Calculated properties

crystal, system, theory, remark, IR intensity per cell with the field normal to the surface [km/mol]
hydroxylated (101) face of α-cristobalite SiO₂ with 4.9 OH nm⁻² present as single silanols, "band of the torsion of OH bonded to Zr (one mode per cell) at the reacting site after the step Zr-O-H* + HfCl4 → Zr-O-HfCl3* + HCl (earlier: ZrCl4 binds at O-H and loses Cl as HCl, then H2O replaces the grafted group's Cl with OH, releasing HCl (three times)), simulation cell of 1.6 nm²", rev-vdW-DF2, "not checked against measurements; the product may have lower forms; less sure, as it couples to atoms that were held", 4.8